When Al (Fm-3m) (under a constant hydrostatic pressure of 4 GPa, in shear on (111) along [11-2], other stresses relaxed, stress and strain counted from the hydrostatic state) is calculated with DFT (r2SCAN), the distance between the Al-Al neighbours that the load stretches most (at 0% shear strain) is 2.783 Å, the distance between the Al-Al neighbours that the load stretches most (at 1.4% shear strain) is 2.802 Å, the distance between the Al-Al neighbours that the load stretches most (at 3.5% shear strain) is 2.830 Å, the distance between the Al-Al neighbours that the load stretches most (at 7% shear strain) is 2.881 Å, the distance between the Al-Al neighbours that the load stretches most (at 10.5% shear strain) is 2.937 Å and the distance between the Al-Al neighbours that the load stretches most (at 14% shear strain) is 2.995 Å.